First-principles data

1. SrLa<sub>2</sub>CSn (P4/mmm): HISS D(E) averaged from about 0.4 eV below to about 0.4 eV above E<sub>F</sub> 0.159 states/eV per atom
2. B<sub>6</sub>Ge (R-3m): GGA-PBEsol D(E) averaged from about 0.4 eV below to about 0.4 eV above E<sub>F</sub> 0.151 states/eV per atom, polycrystalline shear modulus in the Voigt-Reuss-Hill approximation 76.40 GPa, E<sub>Hill</sub> 198.3 GPa, single-crystal elastic constant C11 375.8 GPa, single-crystal elastic constant C12 131.1 GPa, single-crystal elastic constant C13 68.52 GPa
3. Bi<sub>3</sub>S<sub>3</sub>Te<sub>2</sub> (I4/mmm): HSE06+D3(BJ) D(E) averaged from about 0.4 eV below to about 0.4 eV above E<sub>F</sub> 0.397 states/eV per atom
4. La4Ga2Si3Ge3 (C2): r²SCAN+SOC D(E) averaged from about 0.4 eV below to about 0.4 eV above E<sub>F</sub> 0.389 states/eV per atom, ΔE<sub>mix</sub> vs. Imm2 La<sub>2</sub>GaSi<sub>3</sub> and Imm2 La<sub>2</sub>GaGe<sub>3</sub> 1.399 meV/atom
5. Mo<sub>2</sub>WRuCN (C2): r²SCAN D(E) averaged from about 0.4 eV below to about 0.4 eV above E<sub>F</sub> 0.631 states/eV per atom, maximum zone-centre vibrational frequency of the computational cell 767.7 cm⁻¹, ΔE<sub>mix</sub> vs. Imm2 Mo<sub>3</sub>RuCN and Imm2 W<sub>3</sub>RuCN 20.54 meV/atom
6. In<sub>2</sub>Ga<sub>3</sub>P<sub>3</sub>Te<sub>3</sub> (Pmm2): SCAN D(E) averaged from about 0.4 eV below to about 0.4 eV above E<sub>F</sub> 0.065 states/eV per atom
7. Sn<sub>7</sub>S<sub>2</sub>SeTe<sub>4</sub> (R3m), with the lattice vectors of Ge<sub>7</sub>S<sub>2</sub>SeTe<sub>4</sub>: SCAN D(E) averaged from about 0.4 eV below to about 0.4 eV above E<sub>F</sub> 0.191 states/eV per atom
8. RhSi<sub>2</sub> (I4/mcm): HSE06 D(E) averaged from about 0.4 eV below to about 0.4 eV above E<sub>F</sub> 0.249 states/eV per atom, maximum zone-centre vibrational frequency of the computational cell 459.9 cm⁻¹